Simulation summary

compound	space group	system	functional	remark	result
W₂Co₃PtNi₂	#25	-	PBEsol	-	elastic Debye temperature 412.4 K
Y₂TiCoSi₂	#115	-	PET-OMat-S (machine-learned potential)	-	formation energy -0.68 eV/atom
Mn3CdGe2	P6/mmm	-	SevenNet-0 (machine-learned potential)	-	elastic constant C44 55.21 GPa; Poisson's ratio (Hill average) 0.286; longitudinal speed of sound in a polycrystal 4.387 km/s; transverse speed of sound in a polycrystal 2.402 km/s; elastic Debye temperature 313.0 K
VCoGe	Pnma	-	r2SCAN	-	lattice constant a 6.022 Å; lattice constant b 3.633 Å; lattice constant c 6.902 Å; density 8.029 g/cm³; mean distance to the nearest neighbour 2.375 Å; shortest distance from Ge to its first shell of neighbours 2.295 Å
Fe₆GaMg	#123	-	HSE06	doubtful: it relaxed to a cell whose proportions differ from the given one's by over 8%	magnetic moment 2.10 μB/atom
UFeAs₂	#129	uniaxial strain ε = +2% along [100]	PET-OMat-S (machine-learned potential)	-	volume 17.6 Å³/atom
boron triiodide	#176	under 8 GPa	r2SCAN	-	electron effective mass 0.67 m_e
Zr₂HfS₂Se₄	#156	-0.75% (0001) biaxial strain	PBEsol0	-	calculated band gap 1.48 eV
Mo2SSe3	P3m1	+1.5% biaxial strain in the (0001) plane	r2SCAN+D3(BJ)	-	energy relative to the unstrained cell 6.214 meV/atom; mean in-plane stress, positive in tension 3.437 GPa
Sc3RuCoGa4	P-6	-	SevenNet-l3i5 (machine-learned potential)	-	shear modulus (Hill average) 31.88 GPa; Young's modulus (Hill average) 87.52 GPa; elastic constant C11 164.8 GPa; elastic constant C12 106.9 GPa; elastic constant C13 89.11 GPa; elastic constant C33 139.7 GPa
Mn₃NP	#63	(100)-layered antiferromagnetic order	PBEsol	-	volume 10.0 Å³/atom
Ag4Tl4S6TeSe	P1	+3.6% uniaxial strain along [001], other dimensions held	HSE06	-	calculated band gap 0.25 eV
MgAuP	#194	under 8 GPa	PBEsol	-	density of states within about 0.2 eV of the Fermi level 0.193 states/eV per atom
Ti₃NbMn₄	#47	-	r2SCAN+rVV10	-	volume 13.2 Å³/atom
Cs2PtTeO6	P-3m1	-	PBEsol	-	elastic constant C44 2.26 GPa; Poisson's ratio (Hill average) 0.330
Cd₅Hg₃S₇Te	#8	-	Stillinger-Weber (force field)	without LO-TO splitting	highest zone-center phonon 367 cm-1
hafnium diselenide	#194	-	r2SCAN+D3(BJ)	-	volume 25.1 Å³/atom
HfGe3O8	P-1	P-1 order with 41% unlike pairs	PBEsol0	doubtful: it includes the strain energy of another functional's geometry	energy relative to the P2 order -0.761 meV/atom
Mg₄Ag₄Bi₃Sb	#107	-	PET-OMAD-S (machine-learned potential)	-	volume 22.6 Å³/atom
Ag4Mg5Ga	P4/mmm	-	SCAN+rVV10	doubtful: it relaxed to a cell whose proportions differ from the given one's by over 8%	density of states within about 0.2 eV of the Fermi level 0.267 states/eV per atom
NaLi₃Nb₄O₁₂	#229	-	r2SCAN+rVV10	doubtful	electron effective mass 0.42 m_e
MgSn₂Se₃	#15	-	MACE-MPA-0 (machine-learned potential)	-	volume 25.8 Å³/atom
TiCo₂Ni	#119	-	PBEsol	-	formation energy -0.29 eV/atom
InAl₃PSb₃	#25	-	MACE-MPA-0 (machine-learned potential)	-	shear modulus (Hill average) 24.80 GPa; Young's modulus (Hill average) 64.85 GPa; Poisson's ratio (Hill average) 0.308; Vickers hardness (empirical estimate) 3.745 GPa; longitudinal speed of sound in a polycrystal 4.549 km/s; transverse speed of sound in a polycrystal 2.398 km/s
In₂PbFeCl₆	#148	-	PBEsol+SOC	-	density of states within about 0.2 eV of the Fermi level 0.752 states/eV per atom; largest spin moment on one atom 3.408 μB; largest orbital moment on one atom, in size 0.234 μB
Ti₅VRhNi	#25	-	HSE06	-	volume 14.8 Å³/atom
BaTeCl₆	#5	-	AM05	-	electron effective mass 0.57 m_e
Mg₂HfTiN₄	#2	ordered P1̄ structure	r2SCAN	doubtful: the cells may differ in a second way, such as a distortion that only some of them made, so their differences needn't come from the stated change	hole mass (harmonic mean over directions) 0.450 m_e; energy relative to the P2/m order -3.922 meV/atom
Ir₂Sn	#62	-	r2SCAN+SOC	-	formation energy 0.06 eV/atom
WNb3S7Te	Pm	+1.2% biaxial strain in the (001) plane	r2SCAN+rVV10	-	volume 20.7 Å³/atom
CoAl₂SO₈	#65	-0.8% (001) biaxial strain	r2SCAN	-	largest spin moment on one atom 0.759 μB; energy relative to the unstrained cell 1.833 meV/atom; mean in-plane stress, positive in tension -3.869 GPa
Pd₂CoNiGe₂	#115	-	r2SCAN	-	density of states within about 0.2 eV of the Fermi level 0.389 states/eV per atom